DFT results

optB88-vdW gives SnPbGe₂Se₄ (space group P4/mmm) (remark: doubtful: the cell and its end members may not have kept one structure) an energy of mixing from SnPb3Se4 and SnGe3Se4 in the Pm-3m structure of 30.68 meV/atom. optB88-vdW gives SnPb2GeSe4 (space group P4/mmm) (remark: doubtful: the cell and its end members may not have kept one structure) an energy of mixing from SnPb3Se4 and SnGe3Se4 in the Pm-3m structure of 27.37 meV/atom.